Simulation summary

breakdown of CCHCH2CCCHCHC already adsorbed on ruthenium (0001) into CCH2CHC* and CCHCHC*
functional: rev-vdW-DF2
remark: close to its periodic image, so may depend on the cell's size
C-C distance in the transition state (breaking bond): 1.90 Å
magnitude of the transition state's imaginary frequency (rigid slab): 536 cm-1
net Bader charge on the adsorbate in the transition state: -1.66 e
zero-point correction to the forward barrier: -0.09 eV

reaction cyclo[CCCHCHCH]* → CCHCHCHC* on Mo(110) precovered with 10.7 O per nm², periodic surface cell of 1.12 square nanometres
functional: rev-vdW-DF2
remark: the layer has a lower arrangement that the search missed; the barrier may be far too high, as the path may not begin at the reactant's lowest pose; the layer rearranges into a higher form than its reference, and a lower one may exist
C-C distance in the transition state (breaking bond): 2.13 Å
magnitude of the transition state's imaginary frequency (rigid slab): 215 cm-1
net Bader charge on the adsorbate in the transition state: -1.17 e
zero-point correction to the forward barrier: -0.08 eV

decomposition of adsorbed CCHC(O)CHCC to adsorbed CCHC(O)CHC and adsorbed atomic carbon on the Rh(211) surface
functional: rev-vdW-DF2
C-C distance in the transition state (breaking bond): 1.96 Å
magnitude of the transition state's imaginary frequency (rigid slab): 536 cm-1
net Bader charge on the adsorbate in the transition state: -1.10 e
zero-point correction to the forward barrier: -0.06 eV

breakdown of CCHCHCHCCHO already adsorbed on iridium (211) into CCHCHCHC* and HCO*
functional: rev-vdW-DF2
C-C distance in the transition state (breaking bond): 1.82 Å
magnitude of the transition state's imaginary frequency (rigid slab): 352 cm-1
net Bader charge on the adsorbate in the transition state: -0.73 e
zero-point correction to the forward barrier: -0.02 eV